Computed values

1. Mg3YCu8 in Cm, neutral Mg-on-Cu antisite (site 4 of 4), 36-atom cell, from the pure elements: r2SCAN+SOC (remark: doubtful: it includes the strain energy of another functional's geometry) E_f 0.50 eV
2. trigonal Y3IrPd2Al3 in P31m, #157, neutral Al_Y defect, cell size N_atoms = 27: hybrid DFT (HSE06) mean density of states in a window of roughly ±0.4 eV centred on E_F 0.512 states/eV per atom
3. CaInAlF6 in P312, La substituting for Ca, 1 in 6: SevenNet-l3i5 (machine-learned potential) energy of substitution -0.44 eV
4. BaPdCuSi in R3m, Ag substituting for Cu, 25% Ag: DFT (PBEsol) mean density of states in a window of roughly ±0.4 eV centred on E_F 0.489 states/eV per atom